Calculated properties

- TaSi2 in P6222, O trapped at a vacancy of Ta, O next to 3 Si: DFT-r2SCAN QTAIM atomic charge q(O) -1.73 e, volume of the O atom's Bader basin 11.4 Å³
- zircon-type ZrSiO4, Na-on-Zr substitution: r²SCAN with HSE06 band edges + a polaron self-interaction correction (remark: an unsure finite-size correction; a charge may not be stable; such peaks were too low in GaN) PL band maximum ħω_max for radiative capture of a CBM electron in charge state -2 3.32 eV
- Co in P6_3/mmc, F interstitial, ferromagnetic state, another low-lying configuration, 4-fold Co-coordinated F, offset by 1.49 Å from the nearest ideal Co position: RPBE (remark: rough, from a coarse k-mesh) defect relaxation volume 16.3 Å³
- the aqueous cleavage of the Ti-O bond of Ti(OH)3-OTi(OH)3 (a cluster model of TiO2) by H3PO4, 4 further explicit waters, etchant at 1 mol/L, a path on which the metal first binds the new group: ωB97M-V/SMD//B3LYP-D4 (remark: this method missed its lab check; includes the metal's uptake of water; the metal may hold too few waters; forms with a further bridge, which can be much lower, were left out) ΔG of the reactant complex vs. separated reactants (25 °C) -32.8 kJ mol⁻¹, ΔG_TS1 relative to the sum of the isolated reactants (Ti–O bond making, T = 25 °C) -21.4 kJ mol⁻¹, relative Gibbs energy ΔG of the intermediate (bond uncleaved, incoming non-water group bound to the metal, 25 °C, separated reactants as zero) -45.5 kJ mol⁻¹, ΔG_TS2 relative to the free reactants (Ti-O breaking, T = 25 °C) 0.9 kJ mol⁻¹, Gibbs free energy of the product complex relative to the separated reactants at 25 °C -11.0 kJ mol⁻¹
- decomposition of chemisorbed or physisorbed CH3C(C)CH3 to surface-bound CH3C(C)CH2 and H on Al/Ru-terminated RuAl(110): r²SCAN+rVV10//rev-vdW-DF2 (remark: the same calculation in rev-vdW-DF2 missed its lab check; the slab's lower magnetic state isn't used) activation energy from the adsorbed reactant 0.58 eV
- cubic GaP, Nb-on-Ga substitution, net spin moment: 1 μB for charge +1, 2 μB for charge 0: DD-r²SCAN + one-dimensional multiphonon theory with HSE06 coupling (remark: other routes probably dominate; such values missed their lab check badly, and real capture can be far faster) direct multiphonon hole capture cross-section at 300 K, charge state 0 5.5e-21 cm²
- corundum (Al2O3), N-on-O substitution neighboring an Y-on-Al substitution, ground-state configuration in each charge state: DD-r²SCAN (remark: the supercell may bias an open shell's anisotropy; not checked against measurements) lowest eigenvalue of the elastic dipole tensor in charge state 0 (positive for lattice expansion) 18.6 eV, P2 (q = 0), elastic dipole tensor eigenvalue with P1 ≤ P2 ≤ P3 (positive for expansion) 30.6 eV, maximum eigenvalue of the elastic dipole tensor Pij for q = 0 (positive = expansive) 31.2 eV
- MoC in P-6m2, In migration by the interstitial mechanism: RPBE on r²SCAN geometries (remark: not checked against measurements) migration energy in the (001) plane 2.13 eV, upper limit on the migration energy for diffusion in all three dimensions 3.74 eV, highest saddle-point energy along the In diffusion path relative to bulk In 14.09 eV, relative energy of the true interstitial configuration, referenced to the most stable configuration with the atom on a host site 1.85 eV, migration barrier for purely interstitial diffusion, without occupying a host lattice site 3.26 eV
- In–P bond oxidation in In(OH)2(H2O)-PH2 (InP cluster model) by aqueous H2O2, 1 additional explicit water molecule(s), etchant 1 mol/L, stepwise oxidation: DLPNO-CCSD(T)/CBS//B3LYP-D4 plus ωB97M-V/SMD solvation (remark: this method missed its lab check; the metal has fewer neighbors than in many solids, so may react far more easily than its film; the metal may hold too few waters; ωB97M-V's barriers on metals are below measured ones) maximum Gibbs energy rise from the reactants or any minimum to a later transition state at 25 °C 99.5 kJ mol⁻¹, log10(k_Eyring/s⁻¹) per bond at 25 °C with 1 mol/L etchant -4.6
- amorphous Ta2O5 with an OH coverage of 4.7 nm⁻², etch step *Ta + *OH + HCl(g) → *Ta-Cl + H2O(g) (HCl turning OH into H2O), 1.27 nm² surface cell: r²SCAN+rVV10 (remark: not checked against measurements; one patch of a glass that a learned potential made; the surface is metastable, as it has a lower form) binding energy of the reactant on the surface before reaction (negative if bound) -0.48 eV, overall reaction energy, separated reactants to separated products 0.75 eV, ΔE_rxn (separated reactants → separated products, most favourable site found) -0.45 eV, reaction energy to the adsorbed products, referenced to the separated reactants, excluding desorption -0.60 eV
- Hf(cyclo[CCHCHCHCH])(N(CH3)2)3 adsorbed on Hf/N-terminated HfN(100): rev-vdW-DF2 (remark: an adsorbate's ring lies on the surface, and has nearly left its metal) minimum adsorbate–surface Hf–N distance 2.46 Å, shortest adsorbate-surface Hf-Hf bond length 3.08 Å, minimum adsorbate–surface N–Hf distance 2.32 Å, minimum adsorbate–surface C–Hf distance 2.41 Å, maximum Hf–N bond distance in the adsorbate 2.25 Å, maximum C–N bond distance in the adsorbate 1.48 Å
- Si-I, substitutional Pt neighboring the O interstitial, net spin moment: 1 μB for charge +1, 0 μB for charge 0: DD-r²SCAN (remark: such values missed their lab check) full width at half maximum of the emission band at 0 K for electron capture at charge +1 0.12 eV